Q: What does DFT-r2SCAN give for the (010) surface of Hg3S2Se in Cc (6.3 Å film)?
A: The electron affinity (EA) is 4.6 eV.

Q: What does vdW-DF-cx give for neutral Vac_Ti (next to 6 Si, 2 Ti and 4 W) in orthorhombic MoTiW2Si4 in #25 (32-atom cell, from the pure elements) (remark: doubtful: it includes the strain energy of another functional's geometry)?
A: The energy of formation is 2.3 eV.

Task: estimate the DFT-r2SCAN result for P_O in rocksalt BaO in #225 (1 in 16) (remark: doubtful).
Answer: largest atomic spin magnetic moment 0.583 μB

Task: estimate the DFT-PBEsol result for Br_Ge (site 1 of 2) in Ge-III (1 in 48).
Answer: ΔE_sub 0.9 eV

Q: What does rev-vdW-DF2 give for a 2D form of rhombohedral HgSnSe2 in #160 (1 layer) (remark: doubtful)?
A: The electron affinity (EA) is 4.7 eV.

Task: estimate the HISS result for a monoclinic Pd5Ge(110) slab in #12 (13.3 Å film).
Answer: electronic DOS in a window of about ±0.2 eV centered on the Fermi energy 0.317 states/eV per atom

Task: estimate the DFT-PBEsol result for P substituting for As in YZrAs in P4/nmm (1 in 8).
Answer: ΔE_sub -0.2 eV

Q: What does vdW-DF-cx give for a monoclinic Pt2La3Si4(001) slab in #12 (8.3 Å film)?
A: The electronic DOS in a window of about ±0.2 eV centered on the Fermi energy is 0.849 states/eV per atom.

Task: estimate the optPBE-vdW result for Na_Ta in L12 Co3Ta (1 in 8).
Answer: ΔE_sub 4.4 eV

Q: What does DFT-PBEsol give for tetragonal Pt7MnGe2 in #139?
A: The polycrystalline shear wave velocity is 1.932 km/s and the elastic-constant Debye temperature T_D is 259.1 K.

Q: What does SevenNet-0 (machine-learned potential) give for ZrTi3N4 in I4/mmm?
A: The ΔE_f is -1.7 eV/atom.

Task: estimate the DFT-HSE06 result for a monoclinic B4NP2As(010) slab in #8 (4.6 Å film).
Answer: electron affinity (EA) 5.5 eV